compound & space group & case & functional & remark & result \\
\hline
wurtzite aluminium nitride & P6$_{3}$mc, No. 186 & Hf-Ga pair ($\mathrm{Hf_{Al}}$–$\mathrm{Ga_{Al}}$), charge 0, spin 1/2, about C1 symmetry, nucleus: Al with 4 N at 1.87 to 1.90 Å, 5.33 Å from the atom with the most spin & r2SCAN on HSE06 geometries & - & quadrupole coupling eQVzz/h of ²⁷Al 2.22 MHz; net spin on the atom (in its Voronoi cell) 0.009 electrons \\
corundum (aluminum(III) oxide) & - & Y-N pair ($\mathrm{Y_{Al}}$–$\mathrm{N_{O}}$), charge 0, spin 1/2, about C1 symmetry, nucleus: Al with 5 O at 1.83 to 1.99 Å and 1 N at 1.92 Å, 1.92 Å from the atom with the most spin & DD-PBE0 on HSE06 geometries & the sign means little, as η is near 1 & quadrupole coupling eQVzz/h of ²⁷Al 4.33 MHz \\